Q: What does DFT-HSE06 give for the (100) surface of InGa2P3 (space group C2/m) (6.0 Å film)?
A: The EA is 3.80 eV.

Task: estimate the SCAN+rVV10 result for the (001) surface of Pb3SeTe2 (space group P4/nmm) (18.8 Å film).
Answer: theoretical electronic band gap 0.83 eV

Q: What does PET-OMat-S (machine-learned potential) give for the (100) surface plane of tetragonal SrScAs (space group P4/nmm, tetragonal) (d_slab = 14.9 Å)?
A: The specific surface energy is 0.64 J/m2.

Q: What does revTPSS give for orthorhombic Sr2AcYO4I2 (space group Amm2, orthorhombic) (remark: doubtful: it includes the strain energy of another functional's geometry)?
A: The E_f is -2.86 eV/atom.

Task: estimate the DFT-HSE06 result for monoclinic Y2Fe2CSn2 (space group C2/m, monoclinic) (remark: doubtful: it includes the strain energy of another functional's geometry).
Answer: E_f -0.05 eV/atom

Q: What does DFT-r2SCAN give for a neutral Co-on-Y antisite (Co_{Y}) in rhombohedral Y2CoNiO6 (space group R-3, rhombohedral) (periodic cell with 40 atoms)?
A: The average outward breathing displacement of the defect's nearest neighbours is -0.307 Å and the largest host-atom relaxation distance is 0.315 Å.

Q: What does rigid-ion Morse (force field) give for monoclinic SrMg5O6 (space group C2/m, monoclinic)?
A: The Debye temperature (elastic) is 643.9 K.

Q: What does DFT-PBEsol give for monoclinic MgHg2SeTe2 (space group Cm, monoclinic)?
A: The E_f is -0.40 eV/atom.

Q: What does DFT-PBEsol give for Sb replacing Fe (Sb_{Fe}) in rhombohedral bismuth ferrite (space group R3c, rhombohedral) (1 out of 8) (remark: doubtful)?
A: The ΔE_sub is 1.01 eV.

Task: estimate the Hartree-Fock result for monoclinic Al2Si2SO5 (space group Cm, monoclinic).
Answer: atomic volume 11.7 Å³ per atom

Q: What does PBE0-1/3 give for inverse perovskite Sr3GeO (space group Pnma, orthorhombic)?
A: The theoretical electronic band gap is 1.76 eV.

Task: estimate the DFT-HSE06 result for the (010) surface plane of monoclinic Pb2HgS2I2 (space group C2/m, monoclinic) (d_slab = 4.4 Å).
Answer: ionization potential 6.36 eV

Q: What does DFT-HSE06 give for the (110) surface of MgSc3Pd2 (space group P4/mmm) (4.7 Å film)?
A: The vacuum work function is 3.43 eV.

Task: estimate the PET-OMat-S (machine-learned potential) result for a neutral As-on-Cr antisite (As_{Cr}) in cubic CrAsTe (space group P213, cubic) (pure-element reservoirs, 24-atom supercell).
Answer: formation energy 0.69 eV

Task: estimate the DFT-PBEsol result for tetragonal Ti4PdAu (space group P4/mmm, tetragonal).
Answer: K_0 151 GPa

Q: What does DFT-r2SCAN give for a neutral Si self-interstitial (Si_{i}) in trigonal ordered Sn0.25Si0.75 (space group P3m1, trigonal) (in the silicon-rich limit, using a cell of 48 atoms)?
A: The formation energy is 2.72 eV.

Q: What does MS2 give for Pd6AgAl2 (space group Fmmm)?
A: The mean density of states in a window of roughly ±0.4 eV centred on E_F is 0.372 states/eV per atom.

Task: estimate the r2SCAN+rVV10 result for Pd substituting for Ni (next to 12 Ni) in CoNi7 (space group Fm-3m) (1 in 28).
Answer: mean density of states in a window of roughly ±0.4 eV centred on E_F 1.011 states/eV per atom, DOS spin polarization near E_F -72.24 %, total spin moment per cell 27.63 μB and largest on-site spin moment 1.961 μB

Task: estimate the r2SCAN+D3(BJ) result for the (111) surface plane of cubic Cu2P (space group Fm-3m, cubic) (d_slab = 9.4 Å).
Answer: specific surface energy 1.23 J/m2

Q: What does DFT-HSE06 give for Bi substituting for Cu (site 2 of 2) in BaCu3O4 (space group Cmmm) (1 in 12) (remark: doubtful: the cells may be in different spin or electronic states, so their differences needn't come from the stated change)?
A: The theoretical widest band gap in the vicinity of the Fermi level is 1.396 eV and the theoretical HOMO-LUMO gap is 0.639 eV.

Q: What does HSEsol+SOC give for the (001) surface plane of tetragonal LaYBi (space group I4/mmm, tetragonal) (d_slab = 8.9 Å) (remark: doubtful: it includes the strain energy of another functional's geometry)?
A: The specific surface energy is 0.82 J/m2.

Task: estimate the DFT-PBEsol result for the (001) surface plane of tetragonal AuCu2 (space group I41/amd, tetragonal) (d_slab = 23.0 Å).
Answer: specific surface energy 1.34 J/m2

Task: estimate the OFR2 result for tetragonal BaPdSnSi2 (space group I4mm, tetragonal).
Answer: mean density of states in a window of roughly ±0.4 eV centred on E_F 0.351 states/eV per atom

Q: What does TM give for CaCo4Cu3O12 (space group Im-3)?
A: The mean density of states in a window of roughly ±0.4 eV centred on E_F is 0.550 states/eV per atom, the DOS spin polarization near E_F is -22.84 % and the largest on-site spin moment is 0.164 μB.

Task: estimate the rev-vdW-DF2 result for Ni5AlSe2 (space group I4/mmm).
Answer: atomic volume 14.5 Å³ per atom

Task: estimate the DFT-HSE06 result for hexagonal Y3PdZn3Si2 (space group P-62m, hexagonal).
Answer: theoretical electronic band gap 0.00 eV

Q: What does DFT-HSE06 give for tetragonal LaRhSiN (space group P4/nmm, tetragonal) (remark: doubtful: it includes the strain energy of another functional's geometry)?
A: The E_f is -1.41 eV/atom.

Task: estimate the TM result for a neutral Al-on-Ga antisite (Al_{Ga}) (site 1 of 3) in triclinic ordered In0.2Ga0.6Al0.2Sb (space group P1, triclinic) (pure-element reservoirs, 30-atom supercell) (remark: doubtful: it includes the strain energy of another functional's geometry).
Answer: formation energy 0.07 eV

Task: estimate the MS-PBEl result for Na replacing Ta (Na_{Ta}) in MAX-phase Ta2GaC (1 out of 16) (remark: doubtful: it includes the strain energy of another functional's geometry).
Answer: ΔE_sub 2.72 eV

Q: What does PBEsol+D3(BJ) give for the (0001) surface plane of rhombohedral gold (space group R-3m, rhombohedral) (d_slab = 7.1 Å)?
A: The mean density of states in a window of roughly ±0.2 eV centred on E_F is 0.327 states/eV per atom.

Q: What does DFT-HSE06 give for a (001) thin film of Pd4Au5 (roughly 12 Å in thickness, corresponding to a {100} face of the cubic parent)?
A: The theoretical electronic band gap is 0.00 eV.

Q: What does LAK give for MgCdHf2Bi2 (space group Cmcm) (remark: doubtful: it includes the strain energy of another functional's geometry)?
A: The E_f is -0.05 eV/atom.